Simulation summary

Within DFT (LDA), Ba2AlNbO6 (space group Fm-3m) (at 3 GPa) is found to have a mean electronic relative permittivity of 4.987, a long-wavelength refractive index (mean over directions) of 2.233 and a birefringence (extraordinary less ordinary index) of 0.000.
trigonal CdLiKO2 (space group P3m1) was studied in r2SCAN+D3(BJ), where its mean electronic relative permittivity equals 3.647 and its long-wavelength refractive index (mean over directions) equals 1.910.
Within DFT-PBEsol, rhombohedral ZnK2Cs2P2 (space group R-3m) (remark: doubtful) is found to have a mean electronic relative permittivity of 5.058 and a long-wavelength refractive index (mean over directions) of 2.249.
triclinic SnMg2GeAsP3 (space group P1) was studied in DFT-r2SCAN, where its mean electronic relative permittivity equals 8.651 and its long-wavelength refractive index (mean over directions) equals 2.941.
triclinic Zn3Mg3S2Se2Te2 (space group P1) was studied in DFT-PBEsol (remark: doubtful), where its mean electronic relative permittivity equals 6.178 and its long-wavelength refractive index (mean over directions) equals 2.486.
monoclinic ZnBe2MgSe2S2 (space group P2) was studied in r2SCAN+D3(BJ)-ATM, where its mean electronic relative permittivity equals 5.131 and its long-wavelength refractive index (mean over directions) equals 2.265.
Within DFT-r2SCAN, rhombohedral CdCN2 (space group R-3m) is found to have a mean electronic relative permittivity of 4.143, a long-wavelength refractive index (mean over directions) of 2.035 and a birefringence (extraordinary less ordinary index) of 0.648.
Within DFT-PBEsol, tetragonal BiAlSr2O6 (space group I4/m) (remark: doubtful) is found to have a mean electronic relative permittivity of 5.096 and a long-wavelength refractive index (mean over directions) of 2.257.
Within DFT-r2SCAN, monoclinic Si5GeS12 (space group C2) is found to have a mean electronic relative permittivity of 4.073 and a long-wavelength refractive index (mean over directions) of 2.018.
monoclinic Ba4As2ClBr (space group P2/m) was studied in DFT-PBEsol (remark: doubtful), where its mean electronic relative permittivity equals 6.324 and its long-wavelength refractive index (mean over directions) equals 2.515.
SnGeSiO6 (space group P312) was studied in N12, where its mean electronic relative permittivity equals 3.993, its long-wavelength refractive index (mean over directions) equals 1.998 and its birefringence (extraordinary less ordinary index) equals -0.029.
Within DFT-PBEsol, hexagonal MoN2 (space group P6422) (remark: doubtful: two programs disagree under PBEsol) is found to have a mean electronic relative permittivity of 16.02 and a long-wavelength refractive index (mean over directions) of 4.003.